- TiV₄Mn₅ (P4/mmm): r²SCAN mean Bader basin volume V_Bader of Ti 10.5 Å³, mean Bader basin volume V_Bader of V 11.4 Å³, mean Bader basin volume V_Bader of Mn 15.2 Å³